{"compound": "monoclinic Ag5 Zr1", "space_group": "C2/m", "method": "r2SCAN", "states at the Fermi level per eV per atom of its element (Zr 4d)": 1.35, "states at the Fermi level per eV per atom of its element (Ag 4d)": 0.051}
{"compound": "rhombohedral Ba1 Ni1 Rh2", "space_group": "R3m", "method": "r2SCAN", "states at the Fermi level per eV per atom of its element (Ba 5d)": 0.13, "states at the Fermi level per eV per atom of its element (Ni 3d)": 1.70, "states at the Fermi level per eV per atom of its element (Rh 4d)": 0.81}
{"compound": "trigonal Ca1 Hf8 S16", "space_group": "P-3m1", "method": "r2SCAN+rVV10", "states at the Fermi level per eV per atom of its element (Ca 3d)": 0.12, "states at the Fermi level per eV per atom of its element (Hf 5d)": 0.76, "states at the Fermi level per eV per atom of its element (S 3p)": 0.10}
{"compound": "rhombohedral Ag1 Bi6 Pt1", "space_group": "R-3", "method": "r2SCAN+rVV10", "states at the Fermi level per eV per atom of its element (Pt 5d)": 0.16, "states at the Fermi level per eV per atom of its element (Ag 4d)": 0.047, "states at the Fermi level per eV per atom of its element (Bi 6s)": 0.028, "states at the Fermi level per eV per atom of its element (Bi 6p)": 0.48}